Simulation summary

| Crystal | Symmetry | Theory | Remark | Result |
|---|---|---|---|---|
| NaSrTlCl6 | P312 | MACE-MPA-0 (machine-learned potential) | - | elastic constant C44 2.74 GPa; Poisson's ratio (Hill average) 0.357; longitudinal speed of sound in a polycrystal 2.543 km/s; transverse speed of sound in a polycrystal 1.200 km/s; elastic Debye temperature 128.0 K |
| La<sub>2</sub>Cr<sub>2</sub>O<sub>3</sub>Se<sub>2</sub> | I4/mmm | PET-OMat-S (machine-learned potential) | not the ground state | elastic constant C44 4.79 GPa; Poisson's ratio (Hill average) 0.363 |
| Al<sub>2</sub>SSe<sub>2</sub> | I4<sub>1</sub>md | PET-OMat-S (machine-learned potential) | - | elastic constant C44 19.02 GPa; Poisson's ratio (Hill average) 0.216; longitudinal speed of sound in a polycrystal 4.276 km/s; transverse speed of sound in a polycrystal 2.572 km/s; elastic Debye temperature 278.5 K |
| Ru<sub>3</sub>CuAl<sub>2</sub> | P4/mmm | MACE-MPA-0 (machine-learned potential) | - | elastic constant C44 129.8 GPa; Poisson's ratio (Hill average) 0.280; longitudinal speed of sound in a polycrystal 6.336 km/s; transverse speed of sound in a polycrystal 3.502 km/s; elastic Debye temperature 489.2 K |
| In<sub>2</sub>BP<sub>3</sub> | I-4m2 | PET-MAD-S 1.6 (machine-learned potential) | - | elastic constant C44 50.39 GPa; Poisson's ratio (Hill average) 0.289; Vickers hardness (empirical estimate) 6.374 GPa; longitudinal speed of sound in a polycrystal 5.601 km/s; transverse speed of sound in a polycrystal 3.051 km/s; elastic Debye temperature 371.1 K |
| Zn5SSe3Te | R3m | Stillinger-Weber (force field) | - | elastic constant C44 26.87 GPa; Poisson's ratio (Hill average) 0.319; longitudinal speed of sound in a polycrystal 4.944 km/s; transverse speed of sound in a polycrystal 2.548 km/s; elastic Debye temperature 296.5 K |
| TiTaCu2Ge4 | P4mm | PET-OMat-S (machine-learned potential) | - | elastic constant C44 78.97 GPa; Poisson's ratio (Hill average) 0.312; longitudinal speed of sound in a polycrystal 4.775 km/s; transverse speed of sound in a polycrystal 2.497 km/s; elastic Debye temperature 335.3 K |
| HfNiZn<sub>2</sub> | F-43m | DFT-HSE06 | - | elastic constant C44 70.55 GPa; Poisson's ratio (Hill average) 0.349; longitudinal speed of sound in a polycrystal 4.288 km/s; transverse speed of sound in a polycrystal 2.066 km/s; elastic Debye temperature 282.1 K |